Calculated properties

1. BaHfP2O8 (C2/m, monoclinic), neutral V_O center, 4i, frac. coords. 0.31 0 0.9, μ_O at the O-rich limit: DFT-r2SCAN unrelaxed formation energy 5.01 eV, change of net moment 0.0 μB
2. Sn2Cu2Ca3P4 (P-3m1, trigonal): r2SCAN+rVV10 theoretical layer band gap 0.14 eV, theoretical layer least direct gap 0.84 eV, theoretical layer band gap with spin-orbit coupling 0.13 eV
3. Mn2SiO4 (Pnma), (110) surface, ending in 2 O over SiO: r2SCAN+U moment within spheres of topmost atoms (Mn) 3.95 μB
4. Ho3PON4 (I4/mcm), (100) surface, ending in Ho over 2 N: DFT-r2SCAN (remark: The ionisation energy lies outside the usual range, so it may be wrong) surface energy 1.91 J/m²
5. α′-Ga2S3 (Cc, monoclinic), S_Ga center, Wyckoff 4a (0, 0.07, 0), at the chemical potential limit that most favors the defect: r2SCAN with HSE06 band edges (remark: further charges may be stable) formation energy with Fermi level at valence band top (charge +3) 1.60 eV, formation energy with Fermi level at valence band top (charge +2) 1.55 eV, formation energy with Fermi level at valence band top (charge 0) 1.99 eV, formation energy with Fermi level at valence band top (charge -1) 2.99 eV, formation energy with Fermi level at valence band top (charge -2) 5.14 eV, formation energy with Fermi level at valence band top (charge -3) 7.15 eV
6. beta-CrAsO4(010) surface, terminated by half a plane of Cr over O, from the bulk band edges: r2SCAN+U ionization energy 6.16 eV
7. EuCuIn4 (Cmcm), (001) surface, ending in EuCuIn over In: DFT-r2SCAN work function 3.23 eV
8. Zr3GeO8 (I-42m, tetragonal), Sb_Ge center: r2SCAN with HSE06 band edges emission width at 300 K (hole capture at charge -1) 0.68 eV